Simulation summary

[transition-state theory on r2SCAN+rVV10] amorphous Si3N4 with 4.3 NH2 and 4.3 NH per nm², reaction N-H* + Ru(EtCp)2 → N-Ru(EtCp)* + EtCpH (Ru(EtCp)2 = bis(ethylcyclopentadienyl)ruthenium) at a full inhibitor layer of octylphosphonic acid (bound by OctPO3H2 + NH2* → PC8H18O3* + NH3; 4.3 per nm²), less one molecule per cell,, 1.16 nm² cell, gas at 10 Pa (remark: not checked against measurements; from a constrained structure, not a true saddle; its edge-sharing tetrahedra may be unusually reactive; one patch of a glass that a learned potential made; the reference layer relaxed to a lower form; the slab has a lower form; with estimated vibrations): log10 of the prefactor of the reaction from the adsorbed state in s⁻¹ (250 °C) = 12.9, log10 of the rate constant of the reaction from the adsorbed state in s⁻¹ (250 °C) = -51.6
[transition-state theory on r2SCAN+rVV10] a-Al2O3 with a surface OH coverage of 7.2 per nm², reaction C6H15Si* + H2 → C6H16Si + H* at a full inhibitor layer of butyl(dimethylamino)dimethylsilane (bound by SiMe2(nBu)(NMe2) + H* → SiC6H15* + C2H7N; 2.7 per nm²), 1.11 nm² cell, gas at 10 Pa (remark: this method missed its lab check on layers' densities and losses; one patch of a glass that a learned potential made; the slab has a lower form; with estimated vibrations): log10 of the prefactor of the reaction from the adsorbed state in s⁻¹ (250 °C) = 11.6, log10 of the rate constant of the reaction from the adsorbed state in s⁻¹ (250 °C) = -10.1
[transition-state theory on r2SCAN+rVV10] pristine W(110), reaction [C6H5N]H* + SiH3(NSi2H6) → [C6H5N]SiH3* + disilazane at a full inhibitor layer of aniline (bound by aniline → C6H6N* + ½ H2; 2.7 per nm²), 1.48 nm² cell, gas at 10 Pa (remark: not checked against measurements; from a constrained structure, not a true saddle; with estimated vibrations): log10 of the prefactor of the reaction from the adsorbed state in s⁻¹ (250 °C) = 7.6, log10 of the rate constant of the reaction from the adsorbed state in s⁻¹ (250 °C) = 5.7
[transition-state theory on r2SCAN+rVV10] pristine Ru(0001), reaction [C4H9S]* + Si(OH)(OtBu)3 → OH* + [C4H9S]Si(OtBu)3 (Si(OH)(OtBu)3 = tris(tert-butoxy)(hydroxy)silane) at a full inhibitor layer of butanethiol (bound by BuSH → C4H9S* + ½ H2; 5.7 per nm²), 1.57 nm² cell, gas at 10 Pa (remark: not checked against measurements; a surface atom is drawn up, over an unknown barrier; an inhibitor lifts off the surface, over an unknown barrier; from a constrained structure, not a true saddle; its electronic state is in doubt; with estimated vibrations): log10 of the prefactor of the reaction from the adsorbed state in s⁻¹ (250 °C) = 13.5, log10 of the rate constant of the reaction from the adsorbed state in s⁻¹ (250 °C) = -65.5
[transition-state theory on r2SCAN+rVV10] disordered RuO2 layer on Ru(0001), with 3.8 OH per nm² (a model of ruthenium's native oxide), reaction RuCpEt(CO)2 → Ru(C5H5)Et(CO)* + CO* (RuCpEt(CO)2 = dicarbonyl(cyclopentadienyl)(ethyl)ruthenium), 1.57 nm² cell, gas at 10 Pa (remark: this method missed its lab check on sticking probabilities; one patch of a glass that a learned potential made; with estimated vibrations): log10 of the prefactor of the reaction from the adsorbed state in s⁻¹ (250 °C) = 13.1, log10 of the rate constant of the reaction from the adsorbed state in s⁻¹ (250 °C) = 1.8
[transition-state theory on r2SCAN+rVV10] amorphous TiO2 carrying chemisorbed O-MoH(C5H5)2* (from MoCp2H2 + O-H*, H2 eliminated), 4.1 OH per nm², reaction MoH(C5H5)2* + H2 → MoH2(C5H5)* + CpH, 1.46 nm² cell, gas at 10 Pa (remark: not checked against measurements; a lower path may exist; one patch of a glass that a learned potential made; the adsorbed and transition states count from slightly different forms of the surface; the reference surface relaxed to a lower form; the surface rearranged as it relaxed; with estimated vibrations): log10 of the prefactor of the reaction from the adsorbed state in s⁻¹ (250 °C) = 9.7, log10 of the rate constant of the reaction from the adsorbed state in s⁻¹ (250 °C) = -5.7
[transition-state theory on r2SCAN+rVV10] wurtzite CoO(0001) with 5.7 bridging OH per nm² (a model of cobalt's native oxide), reaction C4H12NSi* + H2 → C4H13NSi + H* at a full inhibitor layer of bis(dimethylamino)dimethylsilane (bound by SiMe2(NMe2)2 + H* → SiC4H12N* + C2H7N; 2.8 per nm²), 1.40 nm² cell, gas at 10 Pa (remark: this method missed its lab check on layers' densities and losses; a higher saddle may lie on the way; with estimated vibrations): log10 of the prefactor of the reaction from the adsorbed state in s⁻¹ (250 °C) = 9.4, log10 of the rate constant of the reaction from the adsorbed state in s⁻¹ (250 °C) = -12.6
[transition-state theory on r2SCAN+rVV10] clean TiN (100) facet, reaction [C6H6N]* + RuCpEt(CO)2 → [C6H6N]Ru(C5H5)Et(CO)* + CO (RuCpEt(CO)2 = dicarbonyl(cyclopentadienyl)(ethyl)ruthenium) at a full inhibitor layer of aniline (bound by aniline → C6H6N* + ½ H2; 4.5 per nm²), less one molecule per cell,, 1.78 nm² cell, gas at 10 Pa (remark: not checked against measurements; from a constrained structure, not a true saddle; with estimated vibrations): log10 of the prefactor of the reaction from the adsorbed state in s⁻¹ (250 °C) = 13.1, log10 of the rate constant of the reaction from the adsorbed state in s⁻¹ (250 °C) = -19.6
[transition-state theory on r2SCAN+rVV10] bare Co(0001), reaction HfCp2Me2 → Hf(C5H5)2Me* + Me* (HfCp2Me2 = bis(cyclopentadienyl)dimethylhafnium), 0.84 nm² cell, gas at 10 Pa (remark: this method missed its lab check on sticking probabilities; an approximate top, which may be no true saddle; crowded by its periodic images; with estimated vibrations): log10 of the prefactor of the reaction from the adsorbed state in s⁻¹ (250 °C) = 12.3, log10 of the rate constant of the reaction from the adsorbed state in s⁻¹ (250 °C) = 11.4
[transition-state theory on r2SCAN+rVV10] pristine Mo(110), reaction Mo(NtBu)2(NMe2)2 → Mo(NtBu)(NMe2)2* + NtBu* (Mo(NtBu)2(NMe2)2 = bis(tert-butylimido)bis(dimethylamido)molybdenum) at a full inhibitor layer of trimethoxy(propyl)silane (bound by Si(nPr)(OMe)3 → SiC5H13O2* + CH2O* + ½ H2; 2.0 per nm²), 1.54 nm² cell, gas at 10 Pa (remark: not checked against measurements; from a constrained structure, not a true saddle; its electronic state is in doubt; with estimated vibrations): log10 of the prefactor of the reaction from the adsorbed state in s⁻¹ (250 °C) = 9.5
[transition-state theory on r2SCAN+rVV10] bare Cu(111), reaction CoCp(CO)2 → Co(C5H5)(CO)* + CO* (CoCp(CO)2 = dicarbonyl(cyclopentadienyl)cobalt) at a full inhibitor layer of butanethiol (bound by BuSH → C4H9S* + ½ H2; 6.1 per nm²), 1.48 nm² cell, gas at 10 Pa (remark: not checked against measurements; from a constrained structure, not a true saddle; the inhibitors move aside, over an unknown barrier; the top may be a constrained point on the way into the layer; with estimated vibrations): log10 of the prefactor of the reaction from the adsorbed state in s⁻¹ (250 °C) = 12.6, log10 of the rate constant of the reaction from the adsorbed state in s⁻¹ (250 °C) = -37.9
[transition-state theory on r2SCAN+rVV10] amorphous MoO3 with 4.1 OH/nm² (model of the native oxide on Mo), reaction Ru(EtCp)2 → C14H17Ru* + H* (by C-H scission; Ru(EtCp)2 = bis(ethylcyclopentadienyl)ruthenium) at a full inhibitor layer of pyridine (bound by pyridine → C5H4N* + H*; 2.0 per nm²), less one molecule per cell,, 1.46 nm² cell, gas at 10 Pa (remark: not checked against measurements; an unconfirmed saddle; its electronic state is in doubt; one patch of a glass that a learned potential made; with estimated vibrations): log10 of the prefactor of the reaction from the adsorbed state in s⁻¹ (250 °C) = 13.6, log10 of the rate constant of the reaction from the adsorbed state in s⁻¹ (250 °C) = -7.5
[transition-state theory on r2SCAN+rVV10] SiOCH model surface of methylated a-SiO2 (2.8 Si-CH3/nm², 1.4 OH/nm²), reaction O-[C3H9Si]* + Ni(dmap)2 → O-Ni(dmap)* + [C3H9Si]dmap (Ni(dmap)2 = bis(1-dimethylamino-2-propoxo)nickel) at a full inhibitor layer of (dimethylamino)trimethylsilane (bound by SiMe3(NMe2) + H* → SiC3H9* + C2H7N; 0.7 per nm²), 1.45 nm² cell, gas at 10 Pa (remark: not checked against measurements; an unconfirmed saddle; one patch of a glass that a learned potential made; the slab may have a lower form; with estimated vibrations): log10 of the prefactor of the reaction from the adsorbed state in s⁻¹ (250 °C) = 13.8, log10 of the rate constant of the reaction from the adsorbed state in s⁻¹ (250 °C) = -7.4
[transition-state theory on r2SCAN+rVV10] amorphous WO3, OH coverage 4.1 nm⁻² (native WOx model), reaction MoCl5 → MoCl4* + Cl* at a full inhibitor layer of ethanol (bound by EtOH + OH* → C2H5O* + H2O; 3.4 per nm²), 1.46 nm² cell, gas at 10 Pa (remark: not checked against measurements; one patch of a glass that a learned potential made; with estimated vibrations): log10 of the prefactor of the reaction from the adsorbed state in s⁻¹ (400 °C) = 13.2, log10 of the rate constant of the reaction from the adsorbed state in s⁻¹ (400 °C) = 11.3
[transition-state theory on r2SCAN+rVV10] pristine Rh(111), reaction MoO2Cl2 → MoO2Cl* + Cl* at a full inhibitor layer of aniline (bound by aniline → C6H6N* + ½ H2; 3.0 per nm²), 0.99 nm² cell, gas at 10 Pa (remark: not checked against measurements; r2SCAN+rVV10's magnetism here may be an artefact; with estimated vibrations): log10 of the prefactor of the reaction from the adsorbed state in s⁻¹ (400 °C) = 13.2, log10 of the rate constant of the reaction from the adsorbed state in s⁻¹ (400 °C) = 6.8
[transition-state theory on r2SCAN+rVV10] Si0.5Ge0.5(100) with OH on the Si end and H on the Ge end of each dimer, placed on alternate sides of the row, reaction O-[C3H9Si]* + Hf(NMe2)4 → O-Hf(NMe2)3* + [C3H9Si]NMe2 (Hf(NMe2)4 = tetrakis(dimethylamido)hafnium) at a full inhibitor layer of (dimethylamino)trimethylsilane (bound by SiMe3(NMe2) + H* → SiC3H9* + C2H7N; 3.3 per nm²), less one molecule per cell,, 1.22 nm² cell, gas at 10 Pa (remark: not checked against measurements; from a constrained structure, not a true saddle; one random arrangement of the alloy; with estimated vibrations): log10 of the prefactor of the reaction from the adsorbed state in s⁻¹ (250 °C) = 8.8, log10 of the rate constant of the reaction from the adsorbed state in s⁻¹ (250 °C) = -14.3
[transition-state theory on r2SCAN+rVV10] a-HfO2 with a surface OH coverage of 6.7 per nm², reaction O-H* + Hf(NO3)4 → O-Hf(NO3)3* + HNO3 at a full inhibitor layer of butanethiol (bound by BuSH + OH* → C4H9S* + H2O; 3.3 per nm²), 1.19 nm² cell, gas at 10 Pa (remark: not checked against measurements; from a constrained structure, not a true saddle; one patch of a glass that a learned potential made; with estimated vibrations): log10 of the prefactor of the reaction from the adsorbed state in s⁻¹ (250 °C) = 13.1
[transition-state theory on r2SCAN+rVV10] a-Ta2O5 with a surface OH coverage of 4.7 per nm², reaction O-H* + MoCl5 → O-MoCl4* + HCl at a full inhibitor layer of butylphosphonic acid (bound by BuPO3H2 + OH* → PC4H10O3* + H2O; 4.7 per nm²), less one molecule per cell,, 1.27 nm² cell, gas at 10 Pa (remark: not checked against measurements; from a constrained structure, not a true saddle; one patch of a glass that a learned potential made; the reference layer relaxed to a lower form; the slab has a lower form; with estimated vibrations): log10 of the prefactor of the reaction from the adsorbed state in s⁻¹ (400 °C) = 13.2
[transition-state theory on r2SCAN+rVV10] (0001)-oriented hexagonal La2O3 with a hydroxyl-terminated surface carrying 10.0 OH sites per nm², reaction O-H* + MoCl5 → O-MoCl4* + HCl at a full inhibitor layer of aniline (bound by aniline + OH* → C6H6N* + H2O; 3.3 per nm²), 1.20 nm² cell, gas at 10 Pa (remark: not checked against measurements; a surface atom is drawn up, over an unknown barrier; from a constrained structure, not a true saddle; the adsorbed precursor is ionized, so this holds only at about one per cell; the reference layer relaxed to a lower form; the slab has a lower form; the surface has many forms, and lower ones may exist; the true top may be higher; with estimated vibrations): log10 of the prefactor of the reaction from the adsorbed state in s⁻¹ (400 °C) = 11.2, log10 of the rate constant of the reaction from the adsorbed state in s⁻¹ (400 °C) = 2.7